Crystal	Space group	Case	Method	Remark	Result
polar orthorhombic (Pca2_1) Hf$_{0.5}$Zr$_{0.5}$O$_2$, La on 6.25% of cation sites, Gd on 6.25% of cation sites, compensating O vacancies on 3.12% of O sites	-	fully relaxed, single Hf$_{14}$Zr$_{14}$La$_2$Gd$_2$O$_{62}$ SQS	r2SCAN+rVV10	-	mass per unit volume 8.017 g/cm3; effective IR-active phonon frequency 285 cm-1
TiSi2	Fddd	randomly placed Mo atoms on Ti sites, 2.9 per 100 lattice sites, or 9% of the Ti sites	PBEsol	-	mass per unit volume 4.36 g/cm3; relative volume difference from the pristine crystal with the same number of sites (uncertain by 0.5 percentage points or more) -0.4 %
solid Cr(C13H14)(CO)3 (C13H14 has SMILES C=CCC1C(C)=Cc2ccccc21)	-	molecular solid, P21/c, 4 f.u. per primitive cell	rev-vdW-DF2	-	volumetric mass density 1.469 g/cm3; lattice parameter (unique axis) 10.170 Å
solid Sm(C2H12B2N)3(thf) (C2H12B2N has SMILES [BH3-][N+]([BH3-])(C)C)	-	molecular crystal, space group Pca21, 8 formula units per primitive cell	rev-vdW-DF2	-	volumetric mass density 1.297 g/cm3; shortest unit-cell edge 10.259 Å; median(a, b, c) 20.337 Å; largest unit cell dimension 21.493 Å
monoclinic (P21/c) Hf$_{0.5}$Zr$_{0.5}$O$_2$ where Ga occupies 3.12% of the cation sites and F occupies 1.56% of the anion sites	-	fully relaxed, single Zr$_{16}$Hf$_{15}$GaO$_{63}$F SQS	r2SCAN+rVV10	-	mass per unit volume 7.840 g/cm3; effective IR-active phonon frequency 347 cm-1
polar orthorhombic (Pca21) Hf0.75Zr0.25O2 with Y on 12.5% of the cation sites and compensating vacancies on 3.12% of the O sites	-	stress-free, one quasi-random Hf21Zr7Y4O62 cell	r2SCAN+rVV10	-	mass per unit volume 8.744 g/cm3; effective IR-active phonon frequency 291 cm-1
Cu	Fm-3m	randomly placed Mo atoms on Cu sites, 5.8 per 100 lattice sites, begun with parallel moments	PBEsol	relaxed without spin	mass per unit volume 9.36 g/cm3; relative volume difference from the pristine crystal with the same number of sites (uncertain by 0.5 percentage points or more) 3.0 %
NiSi	Pnma, orthorhombic	randomly distributed Mo_Ni substitutional defects, defect-to-lattice-site ratio 12.0:100, corresponding to 24% of the nickel positions	PBEsol	a cell changed shape, which a film might not allow	mass per unit volume 6.30 g/cm3; relative volume difference from the pristine crystal with the same number of sites (uncertain by 0.5 percentage points or more) 6.6 %
CuAl2	I4/mcm	randomly placed Ar atoms on Al sites, 2.9 per 100 lattice sites, or 4% of the Al sites	PBEsol	many defects may have changed form on relaxing	mass per unit volume 4.40 g/cm3; relative volume difference from the pristine crystal with the same number of sites (uncertain by 0.5 percentage points or more) 3.1 %
amorphous GeSe	-	over 5 cells of 104 atoms	r2SCAN+rVV10	a learned potential made the glass	density 4.74 g/cm³
wurtzite-structure GaN containing 16.7 at.% calcium and 16.7 at.% zirconium relative to total cations	-	(0001) epitaxial film, +2% biaxial strain, alloy modeled by one Ga$_{32}$Ca$_8$Zr$_8$N$_{48}$ SQS	r2SCAN+rVV10	-	mass per unit volume 5.206 g/cm3; effective frequency of polar phonons polarised perpendicular to c 470 cm-1; ω$_{eff}$,∥ of the polar phonons (∥ c) 398 cm-1
Cr(C$_4$H$_6$)(CO)$_4$(s) (C$_4$H$_6$ = C=CC=C, SMILES)	-	molecular solid, P-1, 2 f.u. per primitive cell	rev-vdW-DF2	-	volumetric mass density 1.678 g/cm3; lowest zone-center optical phonon frequency 41 cm-1
amorphous Ru50Zr50	-	-	r2SCAN	not checked against measurements; a learned potential made the glass	density 8.82 g/cm³; rough bulk modulus 170 GPa
wurtzite-structure GaN containing 37.5 at.% magnesium and 12.5 at.% molybdenum relative to total cations	-	fully relaxed, single Ga$_{24}$Mg$_{18}$Mo$_6$N$_{48}$ SQS	r2SCAN+rVV10	-	mass per unit volume 4.766 g/cm3
solid Hf(C7H13N2)2(NEt2)2 (C7H13N2 has SMILES CN=C(C)C=C(C)[N-]C)	-	molecular crystal, space group P21/c, 4 formula units per primitive cell, hypothetical packing copied from the Zr analogue	rev-vdW-DF2	-	volumetric mass density 1.509 g/cm3; lattice parameter (unique axis) 14.211 Å
polar Pca2₁ Hf$_{0.25}$Zr$_{0.75}$O$_2$ containing Sc on 12.5% of cation sites together with compensating O-site vacancies on 3.12% of O sites	-	fully relaxed, single Zr$_{21}$Hf$_7$Sc$_4$O$_{62}$ SQS	r2SCAN+rVV10	-	mass per unit volume 6.694 g/cm3; effective IR-active phonon frequency 260 cm-1
solid Os(C5Me5)(C6H9O) (C6H9O has SMILES C=C(C)C=C(C)[O-])	-	molecular crystal in P212121, 4 formula units in the primitive cell, hypothetical structure modelled on the Ru analogue	rev-vdW-DF2	-	volumetric mass density 1.927 g/cm3; shortest unit-cell edge 10.433 Å; median(a, b, c) 11.038 Å; largest unit cell dimension 12.648 Å
Nb3Al	Pm-3n	randomly placed Al vacancies, 6.2 per 100 lattice sites, or 25% of the Al sites	PBEsol	the lattice partly rebuilt itself on relaxing; not fully relaxed	mass per unit volume 7.43 g/cm3; relative volume difference from the pristine crystal with the same number of sites (uncertain by 0.5 percentage points or more) -3.0 %
AlRu	Pm-3m, cubic	randomly distributed Ru_Al substitutional defects, 6.1 per 100 lattice sites, i.e. 12% of the Al sublattice, ferromagnetic initialization	PBEsol	-	mass per unit volume 8.58 g/cm3; relative volume difference from the pristine crystal with the same number of sites (uncertain by 0.5 percentage points or more) 0.6 %
solid Ir(C12H15Si)(cod) (C12H15Si has SMILES C[Si](C)(C)[c-]1ccc2ccccc21)	-	molecular crystal, space group Pbca, 8 formula units per primitive cell, hypothetical packing copied from the Co analogue	rev-vdW-DF2	-	volumetric mass density 1.836 g/cm3; shortest unit-cell edge 6.538 Å; median(a, b, c) 17.356 Å; largest unit cell dimension 31.090 Å
W	Im-3m, cubic	randomly distributed I_W substitutional defects, 6.0 for every 100 atomic sites of the perfect crystal	PBEsol	-	mass per unit volume 18.9 g/cm3; relative volume difference from the pristine crystal with the same number of sites (uncertain by 0.5 percentage points or more) 2.0 %
AlRh	Pm-3m, cubic	randomly distributed W_Rh substitutional defects, defect-to-lattice-site ratio 11.8:100, corresponding to 24% of the rhodium positions	PBEsol	-	mass per unit volume 9.06 g/cm3; relative volume difference from the pristine crystal with the same number of sites (uncertain by 0.5 percentage points or more) 4.1 %
Al$_3$Ni$_5$	Cmmm, orthorhombic	randomly distributed Ni_Al substitutional defects, 6.2 per 100 lattice sites, i.e. 17% of the Al sublattice, ferromagnetic initialization	PBEsol	-	mass per unit volume 7.29 g/cm3; relative volume difference from the pristine crystal with the same number of sites (uncertain by 0.5 percentage points or more) -1.4 %
VSi$_2$	P6$_2$22, hexagonal	randomly distributed Si vacancies, 3.2 per 100 lattice sites, i.e. 5% of the Si sublattice, ferromagnetic initialization	PBEsol	-	mass per unit volume 4.67 g/cm3; relative volume difference from the pristine crystal with the same number of sites (uncertain by 0.5 percentage points or more) -0.7 %